Calculated properties

Crystal & Space group & Case & Functional & Remark & Result & measured \\
\hline
Ca₂ZnO₃ & P2₁/m & - & rigid-ion Morse (force field) & - & lowest ω_opt(Γ) (< 0 if imaginary) 75.39 cm^-1 & - \\
CaO & P63/mmc & - & optB88-vdW & doubtful: the result may have an error that comes from the set-up or the analysis & lowest ω_opt(Γ) (< 0 if imaginary) 132.0 cm^-1 & - \\
β-B2O3 & Cmc21 & - & GGA-PBEsol & - & lowest ω_opt(Γ) (< 0 if imaginary) 278.0 cm^-1; ⟨ε_∞⟩ 3.038; static refractive index n(0) averaged over directions 1.743 & B2O3 (amorphous): refractive index = 1.465 (at 546.1 nm, 293 K) \\
MoSiC₂ & P3m1 & - & GGA-PBEsol & - & lowest ω_opt(Γ) (< 0 if imaginary) 86.55 cm^-1 & - \\
chalcopyrite ZnGeAs₂ & - & - & PET-OMat-S (machine-learned potential) & - & lowest ω_opt(Γ) (< 0 if imaginary) 71.01 cm^-1 & - \\
LaYMn₂Os₂P₄ & C222 & - & r²SCAN & - & lowest ω_opt(Γ) (< 0 if imaginary) 78.65 cm^-1 & - \\
ordered Fr₂Se₀.₅S₂.₅ & Cm & - & GGA-PBEsol & - & lowest ω_opt(Γ) (< 0 if imaginary) 22.06 cm^-1 & - \\
ordered In₀.₅Ga₁.₅NAs & R3m & - & GGA-PBEsol & - & lowest ω_opt(Γ) (< 0 if imaginary) 28.79 cm^-1 & - \\
CuAg2Pd & I4/mmm & - & PET-MAD-S 1.6 (machine-learned potential) & - & lowest ω_opt(Γ) (< 0 if imaginary) 118.9 cm^-1 & - \\
YScCS & P6₃mc & - & PET-MAD-S 1.6 (machine-learned potential) & - & lowest ω_opt(Γ) (< 0 if imaginary) 83.08 cm^-1 & - \\
Nb₂MnVPt₄ & Cmmm & - & SevenNet-l3i5 (machine-learned potential) & - & lowest ω_opt(Γ) (< 0 if imaginary) 45.71 cm^-1 & - \\
InMoO4F & C2/m & at 6 GPa & r²SCAN & - & lowest ω_opt(Γ) (< 0 if imaginary) -45.42 cm^-1; ⟨ε_∞⟩ 3.372; static refractive index n(0) averaged over directions 1.836 & - \\